Computed values

Crystal  Case  Functional  Remark  Average distance between the defect S atom and 3 neighboring Ga atoms [Å]
wurtzite GaN  complex formed by a missing Ga atom and N-site S, charge +1, C3v symmetry  RPBE at r2SCAN's lattice  the ground state's spin is unsure  2.316